Y2TiRh4Ge3 in No. 115; DFT (r2SCAN); plasma energy 2.92 eV; square root of the mean-square Fermi velocity 3.39 ×10⁵ m/s; figure of merit ρ0λ 20.6 ×10⁻¹⁶ Ω m²; smallest principal plasma frequency 2.04 eV; maximum plasma frequency 3.27 eV; ρλ along the most favorable axis 16.5 ×10⁻¹⁶ Ω m²
V4Ru3Rh in No. 123; DFT (r2SCAN); fractional change in magnetic moment per fractional change in volume 2.87; incompressibility K 244 GPa